Within DFT (PBEsol), HgZn4Te5 (space group R3m) (+3% uniaxial strain along [1-100]) is found to have a lowest optical phonon frequency at Γ (imaginary shown as negative) of 20.53 1/cm.

hexagonal MoN (space group P6₃/mmc, no. 194) (uniaxial strain ∥ [0001]: +1%, transverse dimensions constant) was studied in MACE-MPA-0 (machine-learned potential), where its lowest optical phonon frequency at Γ (imaginary shown as negative) equals 100.7 1/cm.

Within SevenNet-l3i5 (machine-learned potential), trigonal Bi₂SrS₆ (space group P3̄1m, no. 162) (uniaxial strain ε = -1% along [11̄00]) is found to have a lowest optical phonon frequency at Γ (imaginary shown as negative) of 49.26 1/cm.

Within N12, cubic VAlSr₂O₆ (space group Fm3̄m, no. 225) is found to have a lowest optical phonon frequency at Γ (imaginary shown as negative) of 128.6 1/cm and a birefringence n_∥ − n_⊥ relative to the optic axis of 0.000.